crystal & theory & remark & distance to the nearest Co atom (at the easiest hop's saddle) [Å] & height above the clean surface's outermost atom (at the easiest hop's saddle) [Å] & Bader charge (at the easiest hop's saddle) [e] & magnitude of its Hirshfeld spin moment (at the easiest hop's saddle) [μB] \\
\hline
a single Ru adatom on Co(0001) with Cr in a quarter of its top layer & RPBE & functionals disagree on its spin; the added element's arrangement is assumed & 2.32 & 1.64 & -0.24 & 1.75 \\